crystal & space group & system & functional & remark & energy of formation [eV] \\
\hline
ordered GaSb$_{0.5}$As$_{0.5}$ & P$\bar{4}$m2, no. 115 & neutral Sb vacancy, 32-atom supercell, referenced to the pure elements & r2SCAN & doubtful & 3.06 \\
CuAu-ordered In$_{0.5}$Ga$_{0.5}$Sb & P$\bar{4}$m2, no. 115 & neutral antisite In on the Ga sublattice, 32-atom supercell, referenced to the pure elements & PBE & doubtful: it includes the strain energy of another functional's geometry & 0.37 \\
Al4P3As & P-4m2 & neutral P vacancy (site 2 of 2), under +1.5% of biaxial strain in the (001) plane, 32-atom cell, from the pure elements & PBEsol & doubtful: it includes the strain energy of another functional's geometry & 4.19 \\
ordered Ge$_{0.125}$Si$_{0.875}$ & R3, no. 146 & neutral antisite Ge on the Si sublattice (site 2 of 3), germanium-rich, 32 atoms/cell & LDA & doubtful: it includes the strain energy of another functional's geometry & 0.20 \\